Relaxed structures from a DFT study of an extra F atom in amorphous W2C

They can include metastable forms, forms that only their symmetry keeps from distorting, and reference structures, such as a clean host or a free molecule. Many lattices were held, and may come from another functional. Learned potentials proposed many of the starting structures, and made any amorphous part.

A cell of the glass with one added F atom (36 C, 1 F and 72 W atoms), relaxed in r2SCAN:
109
Lattice="11.0509 -0.2084 0.0398 -0.2085 11.1746 -0.0009 0.0384 0.0001 11.1869" pbc="T T T"
W 0.27 5.31 0.099
C 1.171 1.121 0.343
W 4.963 9.23 0.292
C 9.726 3.84 0.419
C 5.632 7.261 0.424
W 0.159 10.311 0.429
W 6.267 5.309 0.519
W 6.261 0.738 0.846
W 7.507 8.043 0.883
W 3.091 0.185 0.993
W 10.568 2.028 1.024
W 4.542 3.057 1.025
W 7.915 2.952 1.223
C 3.321 7.655 1.198
W 2.917 5.595 1.265
W 1.177 7.906 1.44
W 8.847 -0.165 1.506
W 8.744 5.553 1.732
C 10.633 6.457 1.841
C 4.715 10.642 1.91
W 1.979 2.465 2.093
C 4.859 4.923 2.059
C 1.657 10.018 2.064
C 6.186 2.399 2.309
W 5.099 7.002 2.414
W 9.503 8.337 2.422
W 0.83 5.03 2.73
W 3.487 9.082 2.707
W 6.407 9.758 2.794
C 0.002 3.077 2.919
C 9.934 10.233 2.981
W 4.617 1.288 3.052
W 6.606 4.481 3.219
W 7.485 1.469 3.605
W 3.636 4.247 3.621
W 2.026 0.608 3.785
W 10.495 0.918 3.757
C 8.418 5.444 3.792
W 0.557 9.399 3.824
W 7.376 7.304 3.901
W 9.283 3.512 4.016
W 2.328 6.872 4.136
F 3.559 10.72 4.137
W 10.41 6.424 4.183
W 8.633 9.975 4.662
W 1.195 3.084 4.755
C 6.709 9.141 4.829
C 5.808 1.474 4.87
C 0.956 5.24 4.932
W 4.76 8.389 4.913
C 0.794 7.851 5.166
W 3.869 2.202 5.427
C 9.771 0.327 5.644
C 4.575 4.098 5.701
W 5.407 5.984 5.711
C 2.06 1.164 5.808
W 6.5 3.253 5.777
W 8.229 5.567 5.874
C 3.422 6.936 5.886
W 5.851 10.838 5.872
C 8.826 3.565 5.99
W 2.654 4.908 6.155
C 4.081 9.793 6.335
W 0.4 10.904 6.333
W 10.135 7.979 6.369
W 10.22 2.08 6.527
W 2.304 8.703 6.524
W 10.751 4.826 6.733
W 7.279 8.24 6.69
W 3.459 0.329 7.265
W 8.606 10.899 7.413
W 1.572 2.474 7.466
C 5.608 7.378 7.527
C 0.464 9.236 7.557
C 6.735 10.051 7.819
C 6.295 3.112 7.899
W 4.244 3.387 7.939
W 6.383 1.029 8.042
W 8.341 3.452 7.981
W 3.717 6.708 8.018
W 6.344 5.325 8.121
C 9.445 1.603 8.387
W 8.966 6.588 8.38
W 4.8 9.373 8.384
W 0.651 7.387 8.603
W 1.708 5.007 8.703
C 2.232 1.024 8.913
C 10.617 5.339 8.916
W 9.901 9.31 9.058
W 1.724 10.065 9.062
W 10.606 3.239 9.365
W 0.118 0.909 9.451
W 6.296 7.404 9.626
W 4.236 0.737 9.797
C 6.396 0.895 10.043
W 6.313 3.069 10.033
W 4.181 5.029 10.042
C 8.269 8.15 9.968
W 7.294 10.145 9.991
C 4.234 2.869 10.093
W 8.533 1.461 10.242
W 8.535 4.843 10.251
W 2.947 7.773 10.3
C 3.45 9.856 10.269
W 2.196 2.624 10.41
C 0.887 8.47 10.544
C 9.357 10.751 10.609
C 2.226 4.824 10.695
W 9.996 7.356 11.02

A cell of the glass with one added F atom (36 C, 1 F and 72 W atoms), relaxed in r2SCAN:
109
Lattice="11.0509 -0.2084 0.0398 -0.2085 11.1746 -0.0009 0.0384 0.0001 11.1869" pbc="T T T"
W 0.236 5.048 0.097
C 5.005 7.106 0.134
W 5.097 9.301 0.193
W 0.139 10.273 0.39
W 6.265 5.369 0.583
W 3.076 0.129 0.75
C 1.361 1.203 0.716
W 6.32 0.815 0.822
W 7.441 7.925 0.751
W 10.84 2.224 1.096
W 4.594 3.116 1.105
W 7.915 3.005 1.325
W 2.809 5.423 1.375
W 1.15 7.774 1.371
W 8.832 -0.111 1.46
C 10.579 6.384 1.74
C 1.67 9.796 1.725
W 8.695 5.632 1.789
C 4.757 10.653 1.756
C 4.849 4.971 2.114
C 3.029 7.306 2.123
C 6.148 2.367 2.34
W 9.421 8.374 2.302
W 2.347 2.304 2.393
W 5.065 7.062 2.354
W 0.657 4.879 2.697
W 3.449 9.305 2.665
W 6.437 9.777 2.745
C 9.966 10.258 2.879
C 0.191 2.863 3.021
W 4.615 1.041 3.09
W 6.556 4.462 3.278
F 1.441 0.466 3.466
W 7.452 1.448 3.643
W 0.654 9.504 3.572
W 10.125 1.016 3.702
W 3.735 4.29 3.739
C 8.396 5.508 3.798
W 7.302 7.346 3.888
W 9.287 3.542 3.974
W 10.405 6.542 4.09
W 2.343 6.808 4.058
W 8.601 9.97 4.565
W 1.087 3.152 4.836
C 6.644 9.226 4.791
C 5.751 1.557 4.896
C 0.91 5.257 4.925
W 4.678 8.551 4.897
W 2.716 10.758 4.865
C 0.752 7.926 5.004
W 3.761 2.216 5.368
C 10.001 0.203 5.609
W 5.344 6.021 5.586
W 6.408 3.303 5.749
C 4.506 4.112 5.843
W 8.236 5.644 5.842
C 3.424 6.969 5.835
W 5.878 10.971 5.842
C 1.996 1.224 5.871
C 8.891 3.667 5.952
W 2.626 4.952 6.176
W 2.135 8.615 6.339
C 4.052 9.949 6.323
W 10.177 7.98 6.45
W 10.132 2.065 6.464
W 7.214 8.207 6.619
W 0.482 10.952 6.627
W 10.749 4.93 6.769
W 8.692 10.707 7.241
W 3.477 0.469 7.379
C 5.533 7.453 7.423
W 1.554 2.508 7.514
C 0.569 9.201 7.641
C 6.737 10.105 7.764
C 6.274 3.189 7.891
W 8.345 3.611 7.905
W 6.948 1.169 8.018
W 4.207 3.436 7.995
W 6.29 5.399 8.005
W 3.669 6.77 8.002
C 9.073 1.528 8.25
W 4.793 9.421 8.309
W 8.904 6.639 8.353
W 0.696 7.375 8.626
W 1.685 5.008 8.707
C 2.165 1.093 9.027
C 10.564 5.456 9.145
W 9.914 9.299 9.067
W 11.035 0.639 9.211
W 10.563 3.217 9.242
W 1.739 10.086 9.218
W 6.266 7.403 9.572
W 4.42 0.833 9.8
C 8.271 8.146 9.925
W 7.288 10.137 9.899
C 6.549 1.009 9.99
W 6.301 3.171 10.002
W 4.21 5.124 10.135
C 4.235 2.936 10.154
C 3.558 9.796 10.213
W 8.508 4.864 10.309
W 3.124 7.704 10.312
W 8.645 1.578 10.371
W 2.195 2.661 10.474
C 0.994 8.37 10.523
C 9.349 10.811 10.569
C 2.214 4.873 10.693
W 9.997 7.244 10.932
C 9.64 3.43 11.206

A cell of the glass after its guest was taken out (36 C and 72 W atoms), relaxed in r2SCAN:
108
Lattice="11.0509 -0.2084 0.0398 -0.2085 11.1746 -0.0009 0.0384 0.0001 11.1869" pbc="T T T"
W 0.231 5.029 0.12
C 5.002 7.104 0.117
W 5.088 9.302 0.175
W 0.143 10.281 0.386
W 6.257 5.363 0.579
C 1.331 1.194 0.725
W 7.43 7.906 0.743
W 3.043 0.133 0.792
W 6.311 0.817 0.825
W 10.806 2.193 1.137
W 4.604 3.111 1.107
W 7.888 3.015 1.326
W 2.809 5.415 1.389
W 1.164 7.783 1.362
W 8.881 -0.061 1.532
C 10.585 6.406 1.748
C 4.76 10.647 1.748
W 8.706 5.629 1.778
C 1.647 9.815 1.775
C 4.855 4.963 2.121
C 3.03 7.3 2.121
W 5.077 7.064 2.33
W 9.435 8.367 2.288
W 2.32 2.275 2.424
C 6.164 2.356 2.361
W 3.464 9.286 2.643
W 0.661 4.888 2.717
W 6.483 9.769 2.679
C 10.021 10.228 2.879
C 0.144 2.907 3.042
W 4.602 1.033 3.083
W 6.572 4.491 3.288
W 7.525 1.467 3.63
W 0.657 9.481 3.651
W 10.553 0.857 3.821
W 3.755 4.268 3.751
C 8.418 5.493 3.791
W 7.314 7.347 3.882
W 9.281 3.478 3.957
W 10.397 6.539 4.101
W 2.333 6.817 4.066
W 8.591 9.996 4.519
C 6.64 9.243 4.746
W 1.132 3.135 4.848
W 2.69 10.834 4.769
C 5.792 1.551 4.859
C 0.896 5.266 4.94
W 4.678 8.572 4.873
C 0.755 7.901 5.049
W 3.812 2.212 5.383
C 9.889 0.237 5.622
W 5.341 6.022 5.58
C 1.995 1.251 5.841
W 6.413 3.3 5.755
W 8.238 5.618 5.826
C 3.429 6.986 5.831
W 5.871 10.973 5.836
C 8.921 3.661 5.949
C 4.517 4.117 5.867
W 2.625 4.956 6.173
C 3.991 9.977 6.255
W 2.146 8.633 6.351
W 10.144 2.07 6.492
W 10.151 7.973 6.456
W 0.455 10.95 6.519
W 7.2 8.208 6.575
W 10.769 4.929 6.785
W 8.668 10.706 7.251
W 3.452 0.467 7.353
C 5.528 7.45 7.412
W 1.552 2.515 7.504
C 0.548 9.235 7.624
C 6.721 10.087 7.768
C 6.267 3.198 7.897
W 8.339 3.603 7.903
W 6.926 1.165 8.025
W 4.2 3.45 8.004
W 6.283 5.399 8
W 3.665 6.766 7.991
C 9.059 1.514 8.26
W 4.771 9.423 8.284
W 8.896 6.631 8.357
W 0.696 7.393 8.605
W 1.664 5.017 8.716
C 2.139 1.1 9.017
W 9.921 9.3 9.077
W 11.011 0.647 9.184
W 10.55 3.222 9.244
C 10.553 5.503 9.235
W 1.734 10.109 9.197
W 6.257 7.417 9.556
W 4.378 0.817 9.797
C 8.272 8.145 9.92
W 7.292 10.15 9.902
C 6.526 1.002 9.994
W 6.283 3.171 10.005
W 4.191 5.118 10.149
C 4.217 2.923 10.166
C 3.55 9.799 10.188
W 8.511 4.852 10.312
W 3.118 7.71 10.304
W 8.626 1.579 10.377
W 2.175 2.658 10.486
C 0.988 8.389 10.514
C 9.348 10.82 10.587
C 2.198 4.855 10.71
W 10.007 7.239 10.922
C 9.639 3.411 11.215

A cell of the glass after its guest was taken out (36 C and 72 W atoms), relaxed in r2SCAN:
108
Lattice="11.0509 -0.2084 0.0398 -0.2085 11.1746 -0.0009 0.0384 0.0001 11.1869" pbc="T T T"
W 0.248 5.05 0.143
C 4.951 7.102 0.133
W 5.084 9.309 0.213
W 0.167 10.271 0.348
C 1.23 1.153 0.521
W 6.252 5.367 0.572
W 6.334 0.807 0.829
W 7.44 7.9 0.763
W 3.03 0.175 0.889
W 10.746 2.18 1.087
W 4.586 3.09 1.097
W 7.891 3.046 1.31
W 2.83 5.466 1.385
W 1.162 7.851 1.404
W 8.866 -0.107 1.53
W 8.744 5.612 1.788
C 10.619 6.426 1.754
C 4.77 10.664 1.79
C 1.626 9.948 1.941
C 4.84 4.951 2.122
C 3.036 7.348 2.153
W 2.128 2.331 2.266
W 5.101 7.063 2.33
W 9.423 8.338 2.284
C 6.178 2.376 2.352
W 0.7 4.893 2.73
W 3.499 9.279 2.736
W 6.448 9.771 2.736
C 9.944 10.198 2.92
C 0.083 2.932 3.023
W 4.672 1.097 3.087
W 6.572 4.488 3.262
W 7.516 1.48 3.622
W 3.714 4.185 3.728
W 0.537 9.417 3.723
W 10.567 0.84 3.795
C 8.423 5.485 3.796
W 7.317 7.327 3.887
W 2.204 0.362 3.967
W 9.297 3.489 3.97
W 10.431 6.493 4.148
W 2.321 6.856 4.098
W 8.598 9.966 4.574
W 1.239 3.048 4.802
C 6.674 9.203 4.79
C 5.83 1.511 4.881
C 0.919 5.248 4.941
W 4.709 8.534 4.877
C 0.812 7.91 5.127
W 3.899 2.148 5.441
C 9.861 0.267 5.612
W 5.354 5.998 5.592
C 2.047 1.214 5.847
W 6.463 3.296 5.768
C 4.537 4.093 5.808
W 8.25 5.607 5.835
C 3.436 6.971 5.828
W 5.886 10.925 5.871
C 8.918 3.637 5.96
W 2.628 4.928 6.157
C 4.086 9.903 6.304
W 10.183 7.977 6.42
W 2.313 8.743 6.438
W 10.155 2.065 6.516
W 0.45 10.921 6.459
W 7.207 8.182 6.635
W 10.783 4.897 6.758
W 3.451 0.368 7.306
W 8.682 10.712 7.266
W 1.56 2.5 7.482
C 5.542 7.396 7.458
C 0.548 9.243 7.608
C 6.752 10.056 7.797
C 6.274 3.167 7.909
W 8.348 3.58 7.92
W 6.919 1.141 8.05
W 4.205 3.489 7.976
W 6.31 5.369 8.027
W 3.641 6.776 7.992
C 9.078 1.5 8.271
W 8.926 6.627 8.335
W 4.824 9.39 8.332
W 0.7 7.402 8.594
W 1.664 5.013 8.719
C 2.184 1.071 8.966
W 9.913 9.293 9.07
W 11.037 0.656 9.228
W 1.747 10.079 9.179
W 10.563 3.235 9.259
C 10.566 5.526 9.279
W 6.256 7.391 9.6
W 4.333 0.786 9.774
C 8.27 8.122 9.925
W 7.308 10.139 9.93
C 6.508 0.978 10.01
W 6.288 3.159 10.014
C 4.222 2.909 10.146
W 4.199 5.11 10.132
C 3.535 9.825 10.25
W 8.517 4.889 10.313
W 3.107 7.733 10.312
W 8.629 1.572 10.373
W 2.176 2.65 10.446
C 1.003 8.392 10.531
C 9.353 10.792 10.595
C 2.212 4.866 10.718
W 10.023 7.253 10.927
C 9.628 3.453 11.215

A cell of the glass after its guest was taken out (36 C and 72 W atoms), relaxed in r2SCAN:
108
Lattice="11.0509 -0.2084 0.0398 -0.2085 11.1746 -0.0009 0.0384 0.0001 11.1869" pbc="T T T"
C 0.974 1.035 0.115
W 0.242 5.033 0.129
C 4.988 7.109 0.123
W 5.074 9.312 0.18
W 0.125 10.229 0.29
W 6.286 5.38 0.57
W 7.437 7.958 0.745
W 6.303 0.809 0.83
W 2.819 0.358 1.03
W 10.817 2.198 1.141
W 4.644 3.134 1.156
W 7.943 2.956 1.299
W 2.828 5.422 1.388
W 1.167 7.804 1.37
W 8.846 -0.15 1.504
C 10.591 6.426 1.736
C 4.738 10.649 1.737
W 8.726 5.62 1.765
C 1.57 9.87 1.782
C 4.886 4.989 2.125
C 3.037 7.327 2.094
W 5.08 7.073 2.333
W 9.43 8.382 2.296
C 6.186 2.361 2.376
W 2.478 2.427 2.529
W 3.416 9.321 2.611
W 0.664 4.889 2.713
W 6.47 9.781 2.717
C 0.261 2.857 3.025
C 9.946 10.232 2.978
W 4.706 0.957 3.156
W 6.601 4.476 3.261
W 7.558 1.474 3.625
W 0.62 9.497 3.706
W 10.48 0.886 3.831
W 3.778 4.366 3.781
C 8.45 5.493 3.786
W 7.337 7.337 3.875
W 9.319 3.496 3.96
W 10.425 6.532 4.087
W 2.361 6.827 4.059
W 8.603 9.99 4.638
W 4.675 8.534 4.828
C 6.664 9.165 4.766
W 2.722 10.821 4.772
C 5.862 1.58 4.902
W 1.135 3.161 4.868
C 0.924 5.271 4.934
C 0.775 7.899 5.056
W 3.832 2.231 5.358
W 5.377 6.034 5.612
C 9.817 0.296 5.668
W 6.446 3.361 5.742
W 5.818 10.909 5.747
W 8.24 5.619 5.83
C 3.431 6.993 5.834
C 2.036 1.228 5.854
C 8.842 3.622 5.938
C 4.529 4.123 5.908
W 2.651 4.967 6.198
C 3.986 9.918 6.24
W 10.139 7.962 6.392
W 2.167 8.662 6.38
W 10.178 2.122 6.486
W 0.423 10.981 6.481
W 7.235 8.228 6.626
W 10.773 4.915 6.772
W 3.535 0.475 7.337
C 5.563 7.434 7.438
W 8.571 10.925 7.374
W 1.606 2.49 7.506
C 0.484 9.241 7.563
C 6.701 10.117 7.731
C 6.281 3.162 7.906
W 8.329 3.571 7.918
W 6.324 1.073 8.02
W 4.22 3.394 8.033
W 6.284 5.366 8.043
W 3.682 6.763 7.987
C 9.353 1.637 8.345
W 8.905 6.604 8.349
W 4.81 9.417 8.28
W 0.683 7.387 8.575
W 1.703 5.032 8.718
C 2.262 1.033 8.979
W 9.874 9.322 8.995
W 1.759 10.036 9.112
W 10.613 3.221 9.243
C 10.577 5.482 9.213
W 0.099 0.888 9.275
W 6.275 7.401 9.57
W 4.233 0.739 9.934
C 8.273 8.148 9.902
W 7.281 10.169 9.918
C 6.452 0.965 10.014
W 6.298 3.138 10.031
C 3.575 9.763 10.117
C 4.212 2.911 10.223
W 4.21 5.119 10.16
W 8.587 1.553 10.272
W 8.539 4.827 10.313
W 3.127 7.726 10.284
W 2.142 2.638 10.474
C 1.01 8.356 10.486
C 9.299 10.779 10.571
C 2.207 4.841 10.724
W 10.007 7.255 10.903
C 9.674 3.37 11.188

A cell of the glass with one added F atom (36 C, 1 F and 72 W atoms), relaxed in r2SCAN:
109
Lattice="11.0509 -0.2084 0.0398 -0.2085 11.1746 -0.0009 0.0384 0.0001 11.1869" pbc="T T T"
W 0.321 5.27 0.129
C 5.138 7.123 0.146
W 5.098 9.295 0.219
C 9.679 3.859 0.312
C 1.139 1.145 0.431
W 0.167 10.22 0.417
W 6.313 5.329 0.547
W 6.306 0.768 0.846
W 7.452 7.954 0.819
W 2.981 0.19 0.962
W 10.676 2.259 1.064
W 4.59 3.066 1.097
W 7.931 2.951 1.223
W 2.93 5.466 1.326
W 8.812 -0.152 1.503
W 1.203 7.837 1.491
W 8.778 5.531 1.694
C 4.756 10.62 1.791
C 10.65 6.415 1.877
C 3.154 7.365 1.999
C 1.612 9.941 2.031
C 4.904 4.915 2.097
W 2.12 2.368 2.188
W 9.543 8.337 2.241
C 6.163 2.355 2.345
W 5.176 6.999 2.37
W 0.796 4.913 2.707
W 3.492 9.247 2.729
W 6.437 9.77 2.771
C 10.049 10.294 2.758
C 0.109 2.967 3.003
W 4.691 1.01 3.122
W 6.634 4.45 3.222
W 7.495 1.464 3.591
W 10.57 0.887 3.812
W 3.789 4.266 3.761
C 8.384 5.429 3.761
W 0.492 9.517 3.795
W 2.188 0.407 3.933
W 7.389 7.322 3.913
W 9.319 3.457 4.014
W 2.617 6.674 3.981
W 10.225 6.236 4.17
C 9.573 8.162 4.393
W 8.621 10.009 4.55
W 1.263 3.092 4.803
C 6.692 9.157 4.785
C 5.848 1.517 4.876
C 0.983 5.324 4.866
W 4.676 8.535 4.862
F 1.204 7.98 5.172
W 3.888 2.161 5.425
C 9.803 0.318 5.633
W 5.369 6.03 5.633
W 6.436 3.314 5.754
W 5.914 10.881 5.814
C 2.072 1.168 5.86
C 8.765 3.454 5.946
C 4.509 4.12 5.888
W 8.171 5.501 5.871
C 3.462 7.04 5.864
W 2.641 4.973 6.204
C 4.131 9.941 6.288
W 0.445 10.889 6.408
W 10.278 2.072 6.528
W 9.868 8.141 6.492
W 10.747 4.8 6.635
W 7.187 8.255 6.616
W 2.506 8.843 6.755
W 3.554 0.41 7.332
W 8.647 10.877 7.364
W 1.631 2.487 7.517
C 5.604 7.333 7.511
C 0.529 9.161 7.518
C 6.774 10.08 7.784
C 6.314 3.12 7.914
W 6.386 1.042 8.049
W 4.254 3.34 7.99
W 8.363 3.442 7.954
W 3.684 6.81 8.021
W 6.349 5.319 8.083
W 8.984 6.605 8.345
C 9.469 1.588 8.389
W 4.885 9.389 8.385
W 1.723 5.013 8.728
C 10.664 5.343 8.735
W 0.704 7.416 8.673
C 2.236 1.012 8.968
W 9.96 9.333 9.089
W 1.815 10.043 9.182
W 10.62 3.257 9.34
W 0.142 0.944 9.486
W 6.343 7.403 9.585
W 4.263 0.778 9.862
C 6.435 0.921 10.035
W 6.346 3.111 10.048
C 8.322 8.134 9.954
W 7.368 10.161 9.959
W 4.273 5.103 10.088
C 4.258 2.909 10.17
W 8.527 4.877 10.227
W 8.568 1.464 10.254
C 3.551 9.769 10.27
W 2.2 2.644 10.44
W 3.1 7.653 10.422
C 1.016 8.412 10.591
C 9.395 10.77 10.637
C 2.29 4.884 10.683
W 10.061 7.32 10.979

A cell of the glass after its guest was taken out (36 C and 72 W atoms), relaxed in r2SCAN:
108
Lattice="11.0509 -0.2084 0.0398 -0.2085 11.1746 -0.0009 0.0384 0.0001 11.1869" pbc="T T T"
W 0.317 5.313 0.095
C 4.936 7.07 0.154
W 5.051 9.275 0.231
C 9.719 3.857 0.349
C 1.15 1.134 0.358
W 0.16 10.257 0.392
W 6.309 5.377 0.556
W 2.967 0.121 0.947
W 6.338 0.751 0.854
W 7.453 7.989 0.869
W 10.634 2.158 1.057
W 4.623 3.105 1.097
W 7.936 2.987 1.208
W 2.907 5.51 1.383
W 1.226 7.897 1.446
W 8.874 -0.121 1.504
W 8.79 5.57 1.722
C 10.681 6.451 1.834
C 4.762 10.634 1.804
W 2.096 2.343 2.15
C 4.868 4.95 2.125
C 1.595 9.942 2.132
C 3.093 7.35 2.235
C 6.185 2.355 2.317
W 9.592 8.379 2.256
W 5.169 7.04 2.359
W 0.779 4.902 2.675
W 3.523 9.278 2.799
W 6.419 9.762 2.807
C 10.11 10.267 2.814
C 0.092 2.971 2.978
W 4.634 1.088 3.085
W 6.624 4.449 3.193
W 7.503 1.455 3.585
W 3.698 4.113 3.7
W 10.53 0.888 3.779
C 8.4 5.431 3.765
W 2.15 0.38 3.857
W 7.411 7.317 3.949
W 9.299 3.462 4.015
W 0.595 9.209 3.974
W 2.277 6.923 4.114
W 10.329 6.277 4.195
C 9.559 8.176 4.375
W 8.637 10.005 4.608
C 5.851 1.503 4.848
W 1.262 3.063 4.772
C 0.953 5.326 4.892
W 4.764 8.502 4.908
C 6.733 9.143 4.852
W 3.909 2.13 5.438
W 5.374 6.003 5.63
C 9.866 0.298 5.65
C 2.069 1.157 5.807
W 6.457 3.287 5.763
C 4.534 4.098 5.796
C 3.396 7.012 5.828
W 5.894 10.902 5.812
W 8.196 5.506 5.868
C 8.846 3.514 5.972
W 2.636 4.956 6.135
C 4.119 9.901 6.287
W 10.113 7.981 6.408
W 0.472 10.849 6.372
W 10.281 2.074 6.538
W 2.43 8.785 6.58
W 10.779 4.865 6.719
W 7.275 8.23 6.726
W 3.489 0.36 7.31
W 8.636 10.901 7.376
W 1.624 2.482 7.49
C 5.605 7.372 7.473
C 0.536 9.18 7.553
C 6.765 10.082 7.79
C 6.318 3.136 7.896
W 6.444 1.064 8.043
W 4.244 3.462 7.952
W 8.385 3.507 7.971
W 3.705 6.775 7.978
W 6.345 5.331 8.063
W 8.979 6.589 8.346
C 9.446 1.609 8.376
W 4.861 9.39 8.352
W 0.728 7.387 8.631
W 1.76 5 8.725
C 10.67 5.364 8.896
C 2.256 1.026 8.954
W 9.921 9.319 9.033
W 1.8 10.043 9.124
W 0.145 0.937 9.45
W 10.634 3.258 9.354
W 6.299 7.379 9.635
W 4.295 0.773 9.834
C 6.452 0.944 10.042
W 6.352 3.119 10.027
C 8.285 8.133 9.955
W 7.337 10.162 9.964
C 4.273 2.907 10.15
W 4.272 5.095 10.109
W 8.58 1.474 10.249
W 8.543 4.882 10.245
C 3.525 9.769 10.248
W 3.054 7.663 10.34
W 2.236 2.646 10.436
C 0.979 8.437 10.556
C 9.388 10.761 10.615
C 2.303 4.912 10.712
W 10.046 7.345 10.962

A cell of the glass after its guest was taken out (36 C and 72 W atoms), relaxed in r2SCAN:
108
Lattice="11.0509 -0.2084 0.0398 -0.2085 11.1746 -0.0009 0.0384 0.0001 11.1869" pbc="T T T"
W 0.324 5.311 0.107
W 4.967 9.239 0.273
C 1.147 1.119 0.36
W 0.127 10.27 0.431
C 9.739 3.878 0.454
C 5.734 7.282 0.464
W 6.287 5.319 0.558
W 6.284 0.74 0.849
W 2.973 0.141 0.951
W 10.589 2.078 1.04
W 7.543 8.121 0.99
W 4.553 3.051 1.064
W 7.924 2.977 1.223
W 3.021 5.615 1.254
C 3.413 7.712 1.329
W 8.834 -0.125 1.488
W 1.25 7.896 1.477
W 8.783 5.589 1.727
C 4.708 10.63 1.831
C 10.701 6.434 1.873
W 2.02 2.38 2.134
C 4.899 4.921 2.102
C 1.6 9.952 2.124
C 6.147 2.364 2.31
W 9.722 8.422 2.326
W 5.16 7.011 2.479
W 0.936 5.013 2.711
W 3.482 9.219 2.81
C 10.117 10.331 2.818
C 0.059 3.073 2.934
W 6.379 9.816 2.858
W 4.594 1.098 3.075
W 6.647 4.493 3.233
W 7.463 1.487 3.582
W 3.689 4.205 3.666
W 2.053 0.362 3.793
W 10.517 0.953 3.774
C 8.419 5.456 3.793
W 7.424 7.338 3.931
W 9.308 3.508 4.018
W 2.463 6.837 4.067
W 0.766 9.113 4.064
W 10.356 6.278 4.195
C 9.648 8.195 4.407
W 8.668 10.016 4.582
C 5.795 1.512 4.841
W 1.218 3.121 4.752
C 6.744 9.165 4.848
C 0.98 5.326 4.913
W 4.776 8.46 4.932
W 3.834 2.136 5.388
C 9.844 0.308 5.638
W 5.37 5.988 5.671
C 2.036 1.124 5.78
W 6.428 3.267 5.766
C 4.514 4.074 5.789
W 5.836 10.902 5.801
W 8.192 5.519 5.889
C 3.395 6.995 5.89
C 8.811 3.52 5.969
W 2.647 4.941 6.163
C 4.08 9.857 6.294
W 10.068 7.994 6.442
W 0.436 10.847 6.366
W 10.258 2.07 6.525
W 2.363 8.747 6.524
W 10.771 4.862 6.715
W 7.234 8.244 6.69
W 3.471 0.35 7.281
W 8.634 10.877 7.383
W 1.592 2.467 7.464
C 5.605 7.367 7.531
C 0.508 9.17 7.564
C 6.74 10.077 7.779
C 6.309 3.111 7.895
W 4.244 3.307 7.94
W 6.392 1.024 8.045
W 8.358 3.469 7.96
W 3.729 6.702 8.024
W 6.34 5.323 8.11
C 9.429 1.591 8.368
W 8.965 6.579 8.411
W 4.823 9.364 8.375
W 0.707 7.362 8.63
W 1.737 4.976 8.721
C 2.227 1.007 8.928
C 10.647 5.326 8.901
W 9.928 9.305 9.064
W 1.772 10.044 9.094
W 0.118 0.914 9.434
W 10.612 3.226 9.357
W 6.31 7.409 9.644
W 4.254 0.754 9.822
C 6.417 0.896 10.04
W 6.338 3.091 10.03
W 4.228 5.029 10.03
C 8.297 8.14 10.011
W 7.324 10.139 9.993
C 4.252 2.857 10.127
W 8.543 1.461 10.25
W 8.544 4.825 10.258
C 3.467 9.818 10.264
W 2.2 2.604 10.418
W 2.964 7.694 10.353
C 0.93 8.452 10.58
C 9.377 10.764 10.606
C 2.275 4.793 10.71
W 10.048 7.343 11.001

A cell of the glass with one added F atom (36 C, 1 F and 72 W atoms), relaxed in r2SCAN:
109
Lattice="11.3726 0.0574 -0.1 0.0563 11.128 -0.2936 -0.1021 -0.2895 10.8231" pbc="T T T"
C 7 8.033 -0.231
W 9.056 8.669 -0.17
C 9.841 10.688 -0.197
W 11.121 6.889 -0.075
W 0.951 2.99 -0.019
C 0.463 4.924 0.006
C 1.593 11.017 -0.025
W 2.689 5.575 0.138
W 5.559 1.891 0.175
W 8.06 3.169 0.255
W 6.221 9.913 0.368
W 5.449 4.713 0.546
W 3.3 9.74 0.542
W 0.216 9.713 0.699
C 9.119 6.634 0.894
C 3.417 7.535 0.862
W 10.119 1.462 0.956
W 9.981 4.609 1.094
W 3.322 3.13 1.238
C 6.508 3.234 1.647
W 7.355 7.688 1.885
C 4.761 10.027 1.931
W 8.968 10.259 1.903
W 1.659 7.674 1.969
W 1.619 0.846 2.075
C 1.343 2.877 2.113
W 0.989 4.911 2.192
C 5.663 6.334 2.18
W 7.222 1.305 2.279
W 7.555 5.09 2.26
W 10.199 7.671 2.452
W 4.243 0.883 2.61
W 3.706 5.558 2.729
W 4.49 8.114 2.725
C 9.313 1.381 2.832
W 6.442 10.205 3.114
W 0.357 10.005 3.338
W 5.401 3.318 3.423
C 2.527 10.746 3.427
W 11.182 2.492 3.497
C 8.42 6.581 3.658
C 0.672 7.862 3.739
W 10.089 5.26 3.819
C 9.852 9.383 3.794
W 2.601 3.288 3.886
W 8.583 3.058 4.023
C 6.959 4.439 4.061
W 8.052 8.577 4.232
C 0.627 4.275 4.435
W 6.101 6.355 4.402
W 9.173 0.265 4.534
C 4.168 1.751 4.486
C 3.813 7.012 4.482
W 1.676 6.174 4.6
W 2.468 8.826 4.627
C 11.166 0.789 4.838
W 4.284 10.714 4.818
W 6.362 1.269 5.045
W 1.841 1.036 5.102
W 10.841 8.031 5.301
C 8.334 1.787 5.7
C 9.121 4.448 5.739
W 4.036 5.11 5.714
C 6.741 7.876 5.769
W 6.867 3.863 5.999
W 8.533 6.507 5.962
W 10.349 2.409 6.215
W 4.615 8.067 6.246
W 6.693 9.986 6.183
F 8.899 10.08 6.208
W 11.111 5.447 6.292
W 1.64 3.662 6.359
W 0.246 10.636 6.351
W 4.065 2.438 6.454
C 2.059 5.737 6.749
C 4.804 10.128 6.895
W 2.79 10.79 7.029
C 6.033 2.217 7.114
W 1.609 7.83 7.124
C 11.096 8.966 7.308
W 6.251 5.946 7.532
W 7.863 1.469 7.648
C 4.555 4.425 7.682
C 10.5 0.839 7.784
C 11.085 3.679 7.761
W 9.022 4.489 7.891
C 8.239 6.515 8.141
C 7.401 10.628 8.13
W 1.159 1.835 8.155
W 3.525 6.213 8.217
C 3.283 1.5 8.251
W 10.167 7.369 8.252
C 5.239 7.571 8.293
W 9.626 10.173 8.333
W 5.28 0.718 8.484
W 7.308 8.427 8.598
W 1.025 5.078 8.79
W 4.13 9.224 8.829
W 6.244 3.581 8.868
W 1.068 9.872 8.935
C 8.19 2.976 9.053
W 10.091 2.235 9.245
W 3.508 3.372 9.22
W 1.883 7.631 9.897
C 4.68 10.788 10.108
W 2.867 0.741 10.223
W 7.629 5.775 10.159
W 7.761 0.017 10.409
W 4.899 7.068 10.399
